Computed values

Q: What does r²SCAN+U give for Bi5CoFe4O15 (bismuth cobalt iron oxide) (P1)?
A: The C44 is 38.5 GPa, the C55 is 68.5 GPa, the C66 is 60.2 GPa, the C14 is -14.1 GPa, the C15 is -22.0 GPa and the C16 is -24.7 GPa.

Task: estimate the DFT-r2SCAN result for As4Ni2Pd2Ti2Zr (Pm).
Answer: mean atomic volume 16.1 A^3/atom

Task: estimate the DFT-r2SCAN result for Cs3AlTi2O7 (C2/c).
Answer: energy above the ground-state hull 0.0 meV per atom, cohesive energy (E_coh) 5.55 eV atom⁻¹ and density ρ 3.93 g cm⁻³

Q: What does r²SCAN+rVV10 give for C11H8Br3HgN3O (C2/m)?
A: The distance between the nearest nitrogen and hydrogen atoms is 1.02 Å, the distance between the nearest carbon and hydrogen atoms is 1.08 Å, the distance between the nearest carbon and oxygen atoms is 1.22 Å, the distance between the nearest carbon and nitrogen atoms is 1.32 Å, the nearest-neighbour spacing d(C–C) is 1.38 Å and the distance between the nearest carbon and bromine atoms is 1.90 Å.

Q: What does DFT-r2SCAN give for intermetallic Ba2MgCu3Sn4 (P-4m2) (remark: metallic, and in good metals electrons carry most of the heat)?
A: The Pugh ratio (K/G) is 1.81, the P-wave velocity V_P is 3.87 km/s, the shear wave velocity is 2.18 km/s, the mean sound speed is 2.43 km/s, the Debye characteristic temperature is 248 K and the minimum lattice thermal conductivity is 0.54 W/(m K).

Task: estimate the r²SCAN+U result for CoTa2O6 (cobalt(II) tantalate) (P42/mnm).
Answer: C11 264 GPa, C12 178 GPa, C13 151 GPa, C33 387 GPa, C44 83.7 GPa and C66 193 GPa

Task: estimate the DFT-r2SCAN result for Sr2CaBiO6 (strontium calcium bismuth oxide) (R-3).
Answer: absolute value of the nuclear quadrupole coupling constant of calcium 1.75 MHz, highest-frequency Ca NQR line 0.376 MHz, principal component of the electric field gradient at the bismuth site 0.50 ×10²¹ V/m², electric field gradient asymmetry η at the bismuth nucleus 0.00, absolute value of the nuclear quadrupole coupling constant of bismuth 5.15 MHz and highest-frequency Bi NQR line 0.858 MHz

Q: What does r²SCAN+rVV10 give for Ge2Te6Tl3U (C2/m)?
A: The electron effective mass along [010] is 1.4 m_0, the electron effective mass at 2° from the normal to the bc plane is 2.0 m_0 and the electron effective mass in a direction tilted 2 degrees from the c axis is 6.0 m_0.

Q: What does r²SCAN+rVV10 give for C4H2O4Pb (P21/c)?
A: The DOS effective mass m*_DOS (holes) is 5.2 m_0, the valence-band effective DOS at 300 K is 3e+20 per cm³ and the VB1–VB2 splitting is 0.00 eV.

Task: estimate the r²SCAN+U result for Co2FeF8 (cobalt iron fluoride) (Fmm2).
Answer: total magnetic moment per atom 0.00 μB/atom

Task: estimate the r²SCAN+rVV10 result for K3CePm2Se6 (C2/m).
Answer: selenium 4p occupation number per atom 4.9 and occupied Se 4p band center relative to the valence band maximum -2.73 eV

Task: estimate the DFT-r2SCAN result for Pd5AgP (palladium silver phosphide) (P4/mmm).
Answer: DOS at E_F 0.38 per eV per atom

Task: estimate the r²SCAN+rVV10 result for SnSb (tin antimonide) (Cmcm).
Answer: width of the photon-energy range with hyperbolic dispersion 0.39 eV and mean interband ε″ (800–2500 nm) 26

Task: estimate the DFT-r2SCAN result for La2P4O13 (C2221).
Answer: oxygen 2p occupation number per atom 4.9 and occupied O 2p band center relative to the valence band maximum -2.51 eV

Task: estimate the DFT-HSE06 result for CsCeCo2Br8 (cesium cerium cobalt bromide) (R-3).
Answer: highest Co on-site moment magnitude within atom-centered spheres 2.59 μB and highest Ce on-site moment magnitude within atom-centered spheres 1.01 μB

Task: estimate the DFT-r2SCAN result for intermetallic PtGa2Al6 (Immm).
Answer: plasma energy 4.71 eV, rms band velocity at the Fermi level 8.23 ×10⁵ m/s, bulk resistivity × electron mean free path 19.6 ×10⁻¹⁶ Ω m², minimum plasma frequency 4.07 eV, ω_p,max 5.55 eV and best-axis ρλ 14.4 ×10⁻¹⁶ Ω m²

Task: estimate the DFT-r2SCAN result for intermetallic Sc2Pd3Ga (P-3m1).
Answer: avg. Bader charge (Sc) 1.63 e, avg. Bader charge (Pd) -1.14 e and avg. Bader charge (Ga) 0.16 e

Q: What does DFT-r2SCAN give for intermetallic La2Zn3Sn3 (Pmmm)?
A: The L* (CIELAB colour) is 86, the CIELAB a* (+ red, − green) is -1, the CIELAB b* (+ yellow, − blue) is 3 and the C*_ab is 3.

Q: What does r²SCAN+rVV10 give for C14H14S2 (P21/c)?
A: The avg. Bader charge (C) is -0.07 e, the avg. Bader charge (H) is 0.06 e and the avg. Bader charge (S) is 0.07 e.

Q: What does r²SCAN+U give for Mn6VO12 (manganese vanadium oxide) (R-3)?
A: The principal component of the electric field gradient at the manganese site is 1.41 ×10²¹ V/m², the electric field gradient asymmetry η at the manganese nucleus is 0.61, the absolute value of the nuclear quadrupole coupling constant of manganese is 11.2 MHz, the highest-frequency Mn NQR line is 3.16 MHz, the principal component of the electric field gradient at the vanadium site is 0.62 ×10²¹ V/m² and the electric field gradient asymmetry η at the vanadium nucleus is 0.00.

Task: estimate the DFT-r2SCAN result for NiIrGe2 (nickel iridium germanide) (P21/m).
Answer: reflectivity (450 nm) 48 %, reflectivity (550 nm) 47 %, reflectivity (633 nm) 49 % and reflectivity (650 nm) 49 %

Q: What does DFT-r2SCAN give for SrCaAgSi3 (Fmmm) (remark: metallic, and in good metals electrons carry most of the heat)?
A: The Pugh ratio (K/G) is 1.39, the P-wave velocity V_P is 5.73 km/s, the shear wave velocity is 3.47 km/s, the mean sound speed is 3.84 km/s, the Debye characteristic temperature is 403 K and the minimum lattice thermal conductivity is 0.88 W/(m K).

Q: What does r²SCAN+U+rVV10 give for FeVCl6 (iron vanadium chloride) (C2/c)?
A: The C46 is 0.5 GPa.

Q: What does DFT-r2SCAN give for intermetallic La2ScPd3Al4 (P-4m2)?
A: The formation enthalpy is -0.73 eV atom⁻¹.